Computed values

According to ωB97M-V//r²SCAN+rVV10, the reaction HfCp2Me2 → Hf(C5H5)2Me* + Me* (opening one of the surface's Si-Si bonds; HfCp2Me2 = bis(cyclopentadienyl)dimethylhafnium) on 2×1-reconstructed Si(100) with both atoms of each dimer terminated by one H apiece (surface cell area 1.18 nm²) (remark: r2SCAN+rVV10 missed its lab check on barriers; a lower path may exist) has an activation barrier from the adsorbed state of 2.17 eV and an apparent activation energy relative to the separated reactants of 1.49 eV.
According to r2SCAN, CsCl-type RhAl(110) capped with a thin melt-quenched SiC layer (layer with 44 atoms nm⁻², mean of 2 structures, cell cross-section 100 Å²) (remark: not checked against measurements; a learned potential made the layer; a wider cell would probably scatter more) has a share of surface-reflected electrons that conserve k∥ of 0.53 and an interband reflection probability of electrons of 0.29.
According to rev-vdW-DF2, RuOCp adsorbed on Ru(10-15) (remark: this method missed its lab check) has a formation energy relative to Ru(s), CH$_{4}$(g), H$_{2}$O(g) and H$_{2}$(g) of 3.41 eV.
At the transition-state theory on r²SCAN+rVV10 level, one Xe atom in glassy SiO$_{2}$ of low density (in the ring of 8 Si and 8 O forming one cell's limiting constriction, whose centre lies 2.7 Å from the nearest atom of the undistorted network, shortest contact 3.03 Å for Xe···O) (remark: not checked against measurements; the glass is a bond-switching model; may hold only below about 10^4 Pa; uncertain by an order of magnitude or more; a real film may be far more permeable) shows a log_10 of the 25 °C dilute-gas permeability through that cell, expressed in mol s⁻¹ m⁻¹ Pa⁻¹ of -21.3.
At the transition-state theory on r²SCAN+rVV10 level, the reaction [C4H9S]* + Mo(MeCp)(CO)2(NO) → [C4H9S]Mo(MeCp)(CO)(NO)* + CO (Mo(MeCp)(CO)2(NO) = dicarbonyl(methylcyclopentadienyl)(nitrosyl)molybdenum) at a full inhibitor layer of butanethiol (bound by BuSH → C4H9S* + ½ H2; 5.9 per nm²) on clean Mo(110) surface (in-plane cell area 1.54 nm², pressure of the gas 10 Pa) (remark: not checked against measurements; from a constrained structure, not a true saddle; with estimated vibrations) shows a log10(A / s⁻¹) for the reaction from the adsorbed state at 250 °C of 9.6 and a log10 of the rate constant from the adsorbed state in s⁻¹ at 250 °C of -40.6.
According to r²SCAN with HSE06 band edges, an yttrium-for-silicon substitution in beta-trisilicon tetranitride (chemical potentials referenced to the elemental phases) (remark: not converged with the cell's size; not checked against measurements) has an energy of defect formation with the Fermi level at the gap centre of 1.72 eV and a lowest-formation-energy charge state at midgap of -1 e.
According to HSE06 on r²SCAN geometries, an O atom (bonded to 1 In, 1 Ga and 1 Zn; 3.05 Å from the defect) at interstitial H (charge -1; as H on metal; nearest metals Ga at 1.8 Å, In at 1.9 Å, Ga at 2.7 Å, Zn at 3.0 Å and In at 3.1 Å) in amorphous InGaZnO4 (remark: such values missed their lab check; a learned potential made the glass; usually not the lowest form at this charge) has a C_Q(¹⁷O) of 6.36 MHz.
According to r2SCAN, the 12 O atoms (those within 4 Å of the defect) at an O vacancy (charge +2; the missing O was bonded to 2 In and 1 Ga; nearest metals Ga at 2.0 Å, Ga at 2.4 Å, In at 2.4 Å, In at 3.0 Å and Ga at 3.0 Å) in amorphous In-Ga-Zn-O (In:Ga:Zn = 1:3:2) (remark: not checked against measurements; a learned potential made the glass; includes a lasting rearrangement of the glass; without the cell's charged background, about 0.2 eV higher per unit of positive charge) has an average initial-state O 1s core-level binding energy shift relative to the same atoms in the defect-free structure of 0.23 eV.
According to rev-vdW-DF2, the reaction Ti(CH3CH(CH3)O)4(NH)* → Ti(CH3CH(CH3)O)4* + NH* on N/Ti-terminated TiN(100) (remark: this method puts whole depositions too far uphill) has a ΔE of reaction with adsorbates at infinite separation of 0.63 eV.
At the r²SCAN+rVV10 level, polar orthorhombic (Pca21) HfO2 with Y on 6.25% of the cation sites and Nb on 6.25% of the cation sites ((001) film at +2% biaxial strain, one quasi-random Hf28Y2Nb2O64 cell) shows a Bader charge of Y (average) of 2.26 e, a Bader charge of Hf (average) of 2.73 e, a Bader charge of Nb (average) of 2.87 e and a Bader charge of O (average) of -1.36 e.
At the r2SCAN level, Li on Zn's site in wurtzite ZnO [P63mc] (in its lowest form at each charge) (remark: unreliable, as a carrier is only weakly bound; not checked against measurements) shows a P$_{min}$ (q = 0), lowest principal value of the elastic dipole tensor P$_{ij}$ (P > 0 for expansion) of -4.4 eV, an intermediate principal elastic dipole component, charge 0 (sign convention: positive = expansive) of -4.4 eV and a P$_{1}$ in the 0 charge state (elastic dipole principal values ordered P$_{1}$ ≥ P$_{2}$ ≥ P$_{3}$, positive for dilatation of the crystal) of -3.8 eV.
According to RPBE on rescaled rev-vdW-DF2 geometries, substitutional P at a site 3.9 Å below the Pd(100) surface (remark: the same calculation in rev-vdW-DF2 missed its lab check on pure metals) has a substitutional impurity formation energy (μ_P set by gaseous PH$_{3}$ minus 3/2 H$_{2}$, μ_Pd by bulk solid Pd) of -0.78 eV.